Simulation summary

r²SCAN predicts that VNbO4 in Cmmm has a magnetic moment of 0.3 μ_B/atom.

HSEsol gives tetragonal TaTi2KO6 in P4mm, no. 99 (keeping the KSc2TaO6 lattice) a magnetic moment of 0.2 μ_B/atom.

DFT-LDA predicts that Mn3Cu2O5 in R-3m has a magnetic moment of 1.3 μ_B/atom.

GGA-PBEsol predicts that monoclinic Co2SiWO7 in Cm, no. 8 has a magnetic moment of 0.5 μ_B/atom.

GGA-PBEsol gives orthorhombic RhMnSi in Pnma, no. 62 a magnetic moment of 1.1 μ_B/atom.

GGA-PBE predicts that LaMn2Ge2C in P4/mmm has a magnetic moment of 0.2 μ_B/atom.

HSEsol predicts that trigonal MoVSTe3 in P3m1, no. 156 has a magnetic moment of 0.2 μ_B/atom.

vdW-DF-cx predicts that orthorhombic Mg3MnSeTe3 in Amm2, no. 38 (pressurized to 4 GPa) has a magnetic moment of 0.6 μ_B/atom.

GGA-PBEsol predicts that orthorhombic VCrO4 in Pmn21, no. 31 has a magnetic moment of 0.5 μ_B/atom.

GGA-PBEsol gives CoAgBr2 in R3m a magnetic moment of 0.5 μ_B/atom.

GGA-PBE predicts that hexagonal Mn3Cr3Ge2 in P-6m2, no. 187 has a magnetic moment of 0.5 μ_B/atom.

r²SCAN predicts that cubic Mn3SbF12 in Im-3m, no. 229 has a magnetic moment of 0.9 μ_B/atom.

GGA-PBEsol predicts that Mn2NiSSe2 in P3m1 has a magnetic moment of 1.3 μ_B/atom.

r²SCAN predicts that monoclinic Ag3Mn2Ti4O13 in C2/m, no. 12 has a magnetic moment of 0.3 μ_B/atom.

r2SCAN+rVV10 gives trigonal CoBr2 in P-3m1, no. 164 a magnetic moment of 1.0 μ_B/atom.

GGA-PBEsol predicts that rhombohedral Al3VO6 in R3, no. 146 has a magnetic moment of 0.2 μ_B/atom.